First-principles data

When niobium sulfide (Nb5S2) in I4/mmm is calculated with rVV10, the formation energy per atom is -0.60 eV/atom.
When Sn2Cd3Se4Te in Imm2 is calculated with mBEEF (remark: doubtful: it includes the strain energy of another functional's geometry), the formation energy per atom is -0.41 eV/atom.
When intermetallic Mo4Ru3Al in Pmmm is calculated with rMS-RPBEl (remark: doubtful: it includes the strain energy of another functional's geometry), the formation energy per atom is 0.19 eV/atom.
When intermetallic Mg3La3RuPd2 in P-62m is calculated with DFT-r2SCAN, the formation energy per atom is -0.49 eV/atom.
When Mg6Zn4CdSi in Cmmm is calculated with BEEF-vdW (remark: doubtful: it includes the strain energy of another functional's geometry), the formation energy per atom is -0.02 eV/atom.
We ran DFT-HSE06 on yttrium tin nitride (Y4SnN5) in I4/m (remark: doubtful: it includes the strain energy of another functional's geometry) and found that its formation energy per atom is -1.35 eV/atom.
We ran DFT-r2SCAN on intermetallic RhCo4Ga5 in P4/mmm (remark: doubtful) and found that its formation energy per atom is -0.29 eV/atom.
We ran PET-MAD-S 1.6 (machine-learned potential) on intermetallic Ir2TiGa in Fm-3m and found that its formation energy per atom is -0.84 eV/atom.
We ran PET-OMat-S (machine-learned potential) on CSe2 in P-3m1 (remark: doubtful: it includes the strain energy of another functional's geometry) and found that its formation energy per atom is 1.32 eV/atom.
We ran DFT (LDA) on 2H-niobium(IV) telluride and found that its formation energy per atom is -0.45 eV/atom.
When intermetallic ZnGa3 in Cmmm is calculated with AM05 (remark: doubtful: it includes the strain energy of another functional's geometry), the formation energy per atom is 0.02 eV/atom.
When intermetallic MgMnRu4Ga2 in Immm is calculated with DFT-r2SCAN (remark: doubtful: it includes the strain energy of another functional's geometry), the formation energy per atom is -0.23 eV/atom.
We ran DFT-PBEsol on Ta4TiAl3 in Fmmm and found that its formation energy per atom is -0.16 eV/atom.
We ran r2SCAN+D3(BJ) on ordered Ta0.25Nb0.75S1.25Te0.75 in P3m1 and found that its formation energy per atom is -0.96 eV/atom.
When NiCoGeSi3 in R3m is calculated with DFT-HSE06, the formation energy per atom is -0.30 eV/atom.
When CdSnSeTe in P3m1 is calculated with DFT (LDA) (remark: doubtful: it includes the strain energy of another functional's geometry), the formation energy per atom is -0.22 eV/atom.